DFT results

formula  space group  method  1D u_rms(Na) at 298 K [Å]  1D u_rms(Tl) at 298 K [Å]  1D u_rms(Br) at 298 K [Å]
Na3TlBr6  P21/c  r2SCAN+rVV10  0.212  0.142  0.177